Formula & Case & Theory & Remark & Result \\
\hline
•N≡Ga3 dangling bond with an added F, near the interface of Al$_2$SiO$_5$ on GaN(0001) & 1.2 Å from the Al$_2$SiO$_5$/N-face GaN(000$\bar{1}$) interface (interface 2), on the GaN side & HSE06 hybrid DFT & one site in one model & net spin moment (charge state 0) 0.00 μB; length of the F atom's shortest bond, to N (charge state 0) 1.445 Å; intrinsic atomic orbital (IAO) charge of the F atom (charge state 0) -0.20 e \\
near-interface Si dangling bond (3 × C back bonds) with CH$_3$ added, SiO$_2$ on polar 4H-SiC faces & distance from interface 1 0.8 Å, within 4H-SiC, (0001) Si-face in contact with SiO$_2$ & HSE06 hybrid DFT & one site in one model; its depth differs with its charge & net spin moment (charge state 0) 0.00 μB \\
a Ga vacancy with added 3 H near the interface of amorphous Al2O3 on amorphous InGaZnO4 & 2.2 Å into the amorphous InGaZnO4 from interface 1 & HSE06 hybrid DFT & one site in one model; the passivant doesn't stay bonded at the defect; the defect moves or rebonds away from this site; its depth differs with its charge & net spin moment (charge state 0) 0.00 μB \\
Al on Zn's site near the interface of amorphous Al2O3 on amorphous InGaZn4O7 & 1.5 Å into the amorphous InGaZn4O7 from interface 2, at a site bonded to 4 O & HSE06 hybrid DFT & one site in one model & net spin moment (charge state +1) 0.00 μB; length of the Al atom's shortest bond, to O (charge state +1) 1.757 Å; intrinsic atomic orbital (IAO) charge of the Al atom (charge state +1) 1.29 e \\
near-interface H interstitial in Al$_2$O$_3$/Ge(001) & 6.8 Å deep on the Ge side of interface 2, lower Ge(001)/Al$_2$O$_3$, 2 Ge bonds at q = +1, 1 Ge bonds at q = -1 & HSE06 hybrid DFT & one site in one model & net spin moment (charge state +1) 0.00 μB; length of the H atom's shortest bond, to Ge (charge state +1) 1.665 Å; intrinsic atomic orbital (IAO) charge of the H atom (charge state +1) -0.10 e \\
Cl-decorated O vacancy near the interface of amorphous HfO$_2$ on amorphous SiO$_2$ & depth in a-HfO$_2$ = 5.5 Å, relative to interface 1 & HSE06 hybrid DFT & one site in one model & net spin moment (charge state +2) 1 μB; length of the Cl atom's shortest bond, to Hf (charge state +2) 2.584 Å; intrinsic atomic orbital (IAO) charge of the Cl atom (charge state +2) -0.18 e; largest Hirshfeld spin of one atom, on O (charge state +2) 0.68 μB \\
nitrogen vacancy (V_N) in the vicinity of the HfO$_2$/GaN(0001) interface & 6.2 Å into the GaN from interface 2 (N-face (000$\bar{1}$) GaN against HfO$_2$), site bonded to 4 Ga & HSE06 hybrid DFT & one site in one model & net spin moment (charge state 0) 1 μB; shortest distance across the vacancy, Ga-Ga (charge state 0) 2.94 Å; largest Hirshfeld spin of one atom, on Ga (charge state 0) 0.16 μB \\
Si vacancy-3H complex in the near-interface region of SiO$_2$ on strained Si$_{0.75}$Ge$_{0.25}$(001) matched to Si & Si$_{0.75}$Ge$_{0.25}$ side of interface 1, d = 3.5 Å & HSE06 hybrid DFT & one site in one model & net spin moment (charge state 0) 1 μB; largest Hirshfeld spin of one atom, on Ge (charge state 0) 0.51 μB \\